Computed values

| Crystal | Symmetry | System | Method | Remark | Result |
|---|---|---|---|---|---|
| CsAlO2 | Fd-3m | neutral Al self-interstitial (Al_i), 32-atom cell, from the pure elements | PBE | - | formation energy 5.96 eV |
| Cd2Sn2SSe3 | R3m | neutral Cd self-interstitial (Cd_i), 32-atom cell, from the pure elements | PET-MAD-S 1.6 (machine-learned potential) | - | formation energy 1.67 eV |
| ordered Sn0.5Si0.5O2 | I41/amd | (110) face, 4.6 Å film | HSE06@PBE | - | electron affinity 5.93 eV |
| A15 Zr3Au | - | neutral Zr-site vacancy (VZr), 32-atom cell, Zr-rich | PBE | doubtful: it includes the strain energy of another functional's geometry | formation energy 2.08 eV |
| C | - | N substituting for C in a sheet, 1 in 32 | HSE06 | doubtful | net spin moment of the cell 1 μB |
| YSbO4 | P2/c | - | PW91 | - | formation energy -2.41 eV/atom |
| B1 LiH | - | (110) face, 18.3 Å film | PBE | - | electron affinity 1.22 eV |
| Te | Pm-3m | (001) face, 16.0 Å film | LDA | doubtful: it includes the strain energy of another functional's geometry | surface energy 0.30 J/m2 |
| cubic perovskite RbMnF3 | - | - | HSE06 | not the ground state | largest spin moment on one atom 4.651 μB |
| PbZnO2 | P21/m | (010) surface, 9.2 Å film | r2SCAN | doubtful: the cells may differ in a second way, such as a distortion that only some of them made, so their differences needn't come from the stated change | theoretical smallest direct gap 2.847 eV |
| CrFeB4 | P-6m2 | Co dopant on a Fe site (CoFe), 1 in 4 | PBEsol | - | density of states within about 0.4 eV of the Fermi level 0.471 states/eV per atom |
| ordered Sn0.5Ge0.5 | F-43m | - | PBE+D3(BJ) | doubtful | density of states within about 0.4 eV of the Fermi level 0.064 states/eV per atom |
| ordered Ge0.5Si2.5N4 | I-4 | Al dopant on a Si site (AlSi) (site 2 of 2), 1 in 10 | PBE | - | lattice constant a 6.556 Å; lattice constant c 6.642 Å; mean distance from the doped site to its 4 nearest neighbours 1.891 Å; change in volume per atom 1.499 % |
| zinc-blende MgSe | F-43m | (110) surface, 6.3 Å film | r2SCAN | - | mean distance to the nearest neighbour 2.512 Å; distance between the film's outermost nuclei 4.415 Å; shortest distance between two atoms 2.488 Å |
| MgZnSn2O6 | R3 | - | PBEsol | - | volume 11.4 Å³/atom |
| MnFeB8 | P2/m | (110) face, 7.5 Å film | LDA | doubtful: it includes the strain energy of another functional's geometry | surface energy 2.14 J/m2 |
| Pt2Al3 | P-3m1 | (10-10) face, 10.9 Å film | r2SCAN+D3(BJ)-ATM | - | theoretical band gap 0.00 eV |
| RuCuAl4 | P4/nmm | Mn dopant on a Ru site (MnRu), 1 in 4 | PBE | doubtful | net spin moment of the cell 2.743 μB |
| InYAl2N4 | P3m1 | neutral In-site vacancy (VIn), 32-atom cell | PBE | - | net spin moment of the cell 3 μB; largest spin moment on one atom 0.501 μB |
| ordered In0.75Ga0.25Te | I-42m | (100) face, 4.1 Å film | LDA | - | theoretical band gap 0.32 eV |
| rutile GeO2 | P42/mnm | (110) surface, 9.4 Å film | HSE06@PBE | - | electron affinity 5.97 eV |
| In3As2Sb | P3m1 | (11-20) face, 6.6 Å film | PBE | - | electron affinity 4.32 eV |
| RuAl2 | I4/mmm | neutral Ru-site vacancy (VRu), 27-atom cell, Al-rich | optB88-vdW | - | formation energy 0.73 eV |
| TiSiC2 | P3m1 | (11-20) surface, 4.9 Å film | LDA | - | electron affinity 4.14 eV |